Simulation summary

DFT-PBEsol run on Al (Fm-3m), nitrogen interstitial at the 60-degree dislocation with a 1/2⟨110⟩ Burgers vector, b = 1/2⟨110⟩, line direction ⟨110⟩, slip plane (111), defect spacing of 8.5 Å along the line finished: distance from N to its nearest atom (in the bulk) = 1.86 Å, Löwdin charge of N (in the bulk) = -0.94 e
DFT (r2SCAN) run on Si (Fd-3m), substitutional N on the Si site at the 30° Shockley partial dislocation, Burgers vector 1/6⟨112⟩, line along ⟨110⟩, glide plane (111), core structure: glide set, with its core atoms paired along the line, one defect per 15.4 Å of line finished: distance from N to its nearest atom (at the core, charge 0) = 1.82 Å, Löwdin charge of N (at the core, charge 0) = -0.88 e, Hirshfeld moment of N (at the core, charge 0) = 0.01 μB, distance of its best site from the core's centre (charge 0) = 0.8 Å, excess Voronoi volume of its best site in the clean core (charge 0) = 1.9 %